DFT results

1. HfTiTa₂Ge₂ [P4mm, tetragonal]: LDA (remark: doubtful: it includes the strain energy of another functional's geometry) energy of mixing from HfTaGe and TiTaGe in the P4/nmm structure 9.368 meV/atom